Q: What does r2SCAN meta-GGA give for Re substituting for Mo at the Σ9 (114)[1-10] symmetric tilt grain boundary in bcc Mo (one Re atom per 0.21 nm² of boundary, pulled along its normal at 0 K with the lateral lattice held, 36-site bicrystal 4.5 Å across at its narrowest with boundaries 14 Å apart, strain counted from the clean bicrystal's length, tension positive) (remark: not fully relaxed)?
A: The normal stress under 14.25% tensile strain is 21.3 GPa and the normal stress under 15% tensile strain is 19.3 GPa.